{"formula": "stannite Cu₂HgSnTe₄", "case": "uniaxial strain ε = +1.2% along [001]", "xc": "r²SCAN", "strain energy [meV atom⁻¹]": 0.452, "uniaxial stress σ (positive in tension) [GPa]": 0.441}
{"formula": "4H-ZnS", "case": "uniaxial strain ε = -1% along [0001]", "xc": "SevenNet-l3i5 (machine-learned potential)", "strain energy [meV atom⁻¹]": 0.659, "uniaxial stress σ (positive in tension) [GPa]": -1.041}
{"formula": "Hf₂SnS₅Te", "sg": "P3m1", "case": "+4.5% (0001) biaxial strain", "xc": "r2SCAN+D3(BJ)", "strain energy [meV atom⁻¹]": 42.00, "mean biaxial stress (tension positive) [GPa]": 5.941}
{"formula": "CdHgZn₂Te₄", "sg": "Pm", "case": "+2.4% equibiaxial strain in (001), other strain components zero", "xc": "PET-OMat-S (machine-learned potential)", "strain energy [meV atom⁻¹]": 9.877, "mean biaxial stress (tension positive) [GPa]": 1.888}
{"formula": "ZrVN₂", "sg": "P3m1", "case": "+2% (0001) biaxial strain", "xc": "PBEsol", "remark": "doubtful", "strain energy [meV atom⁻¹]": 8.181}
{"formula": "SiGe3N4O2", "sg": "P1", "case": "+4.5% biaxial strain in the (001) plane", "xc": "PBEsol", "remark": "doubtful: two programs disagree under PBEsol", "strain energy [meV atom⁻¹]": 36.77}
{"formula": "wollastonite-type CaGeO₃", "case": "+1.6% (001) biaxial strain", "xc": "rigid-ion Morse (force field)", "strain energy [meV atom⁻¹]": 3.547, "mean biaxial stress (tension positive) [GPa]": 2.393}
{"formula": "skippenite (Bi₂Se₂Te)", "sg": "R-3m", "case": "+3% (11-20) biaxial strain", "xc": "r2SCAN+D3(BJ)", "strain energy [meV atom⁻¹]": 9.692, "mean biaxial stress (tension positive) [GPa]": 1.574}
{"formula": "ZrWN₂", "sg": "P-6", "case": "-3% (0001) biaxial strain", "xc": "r²SCAN", "remark": "doubtful", "strain energy [meV atom⁻¹]": 42.66}
{"formula": "Mo₂O₃", "sg": "R-3c", "case": "uniaxial strain ε = +1% along [11-20]", "xc": "PET-MAD-S 1.6 (machine-learned potential)", "strain energy [meV atom⁻¹]": 0.816, "uniaxial stress σ (positive in tension) [GPa]": 2.452}
{"formula": "Sn₃Mg₂Se₂Te₃", "sg": "Immm", "case": "+0.75% (001) biaxial strain", "xc": "r²SCAN", "strain energy [meV atom⁻¹]": 0.938, "mean biaxial stress (tension positive) [GPa]": 0.729}
{"formula": "ZnIn₄P₄Se", "sg": "R3m", "case": "+1.6% (0001) biaxial strain", "xc": "HSE06", "strain energy [meV atom⁻¹]": 5.388, "mean biaxial stress (tension positive) [GPa]": 2.184}
{"formula": "CoAl₆Ge₂", "sg": "P-6", "case": "uniaxial strain ε = -3% along [11-20]", "xc": "MACE-MPA-0 (machine-learned potential)", "strain energy [meV atom⁻¹]": -0.920, "uniaxial stress σ (positive in tension) [GPa]": 0.308}
{"formula": "Ti₆NiAl", "sg": "Pm-3", "case": "-1% (001) biaxial strain", "xc": "MEAM (force field)", "strain energy [meV atom⁻¹]": 3.062, "mean biaxial stress (tension positive) [GPa]": -3.076}
{"formula": "HfSi5N8", "sg": "I-4", "case": "+2% biaxial strain in the (001) plane", "xc": "PBEsol", "strain energy [meV atom⁻¹]": 6.827, "mean biaxial stress (tension positive) [GPa]": 5.467}
{"formula": "Mg₂Pt₄B", "sg": "Cmmm", "case": "-3% (001) biaxial strain", "xc": "PET-OMAD-S (machine-learned potential)", "strain energy [meV atom⁻¹]": 31.68, "mean biaxial stress (tension positive) [GPa]": -12.37}
{"formula": "K₆OSe₂", "sg": "P-3m1", "case": "sheared by +3% between the [1-100] and [0001] axes", "xc": "MACE-MPA-0 (machine-learned potential)", "strain energy [meV atom⁻¹]": 1.047, "τ [GPa]": 0.371}
{"formula": "Mo2VReTe8", "sg": "Imm2", "case": "+2% biaxial strain in the (010) plane, other dimensions held", "xc": "r2SCAN+rVV10", "strain energy [meV atom⁻¹]": 9.549, "mean biaxial stress (tension positive) [GPa]": 2.925}
{"formula": "ScRhCoSi₂", "sg": "C2", "case": "uniaxial strain ε = -1% along [100]", "xc": "PET-OMat-S (machine-learned potential)", "strain energy [meV atom⁻¹]": 1.123, "uniaxial stress σ (positive in tension) [GPa]": -2.500}
{"formula": "RuPt", "sg": "P4/mmm", "case": "sheared by +2.25% between the [001] and [100] axes", "xc": "PET-OMAD-S (machine-learned potential)", "strain energy [meV atom⁻¹]": 4.433, "τ [GPa]": 4.450}
{"formula": "chalcopyrite AgInTe₂", "case": "-0.5% (100) biaxial strain", "xc": "r²SCAN", "strain energy [meV atom⁻¹]": 0.221, "mean biaxial stress (tension positive) [GPa]": -0.207}
{"formula": "Ta₂CoIrGe₂", "sg": "Pmc2₁", "case": "+1.2% (100) biaxial strain", "xc": "MACE-MPA-0 (machine-learned potential)", "strain energy [meV atom⁻¹]": 3.536, "mean biaxial stress (tension positive) [GPa]": 3.049}
{"formula": "Ta₅NbMo₆", "sg": "Immm", "case": "-4.5% (100) biaxial strain", "xc": "MACE-MPA-0 (machine-learned potential)", "strain energy [meV atom⁻¹]": 84.97, "mean biaxial stress (tension positive) [GPa]": -20.25}
{"formula": "NaCl-type CdS", "case": "-4.5% equibiaxial strain in (110), other strain components zero", "xc": "r²SCAN", "strain energy [meV atom⁻¹]": 58.26, "mean biaxial stress (tension positive) [GPa]": -10.93}
{"formula": "YTiF6", "sg": "Fm-3m", "case": "-0.5% biaxial strain in the (110) plane", "xc": "PET-OMat-S (machine-learned potential)", "strain energy [meV atom⁻¹]": 0.378, "mean biaxial stress (tension positive) [GPa]": -0.668}
{"formula": "NbMoIr₆", "sg": "P-6m2", "case": "uniaxial strain ε = +1.6% along [1-100]", "xc": "r²SCAN", "strain energy [meV atom⁻¹]": 5.943, "uniaxial stress σ (positive in tension) [GPa]": 8.109}
{"formula": "Hg₃Zn₅S₆Se₂", "sg": "P3m1", "case": "+0.8% (0001) biaxial strain", "xc": "Stillinger-Weber (force field)", "strain energy [meV atom⁻¹]": 1.061, "mean biaxial stress (tension positive) [GPa]": 0.954}
{"formula": "Ba₂CuO₃", "sg": "Immm", "case": "-1.6% (001) biaxial strain", "xc": "PET-OMAD-S (machine-learned potential)", "strain energy [meV atom⁻¹]": 4.288, "mean biaxial stress (tension positive) [GPa]": -2.637}
{"formula": "CaAuAs", "sg": "P-6m2", "case": "[1-100] axis strained by +2.4%, remaining dimensions unchanged", "xc": "MACE-MPA-0 (machine-learned potential)", "strain energy [meV atom⁻¹]": 4.982, "uniaxial stress σ (positive in tension) [GPa]": 2.755}
{"formula": "Ag2SnCl6", "sg": "R-3", "case": "-2% biaxial strain in the (0001) plane", "xc": "rev-vdW-DF2", "strain energy [meV atom⁻¹]": 4.108, "mean biaxial stress (tension positive) [GPa]": -1.208}
{"formula": "PbCd₂ZnSe₄", "sg": "Cm", "case": "+0.8% (010) biaxial strain", "xc": "PBEsol", "strain energy [meV atom⁻¹]": 0.628, "mean biaxial stress (tension positive) [GPa]": 0.534}
{"formula": "enargite-type Cu₃PSe₄", "case": "uniaxial strain ε = +3% along [100]", "xc": "r²SCAN", "strain energy [meV atom⁻¹]": 4.140, "uniaxial stress σ (positive in tension) [GPa]": 2.212}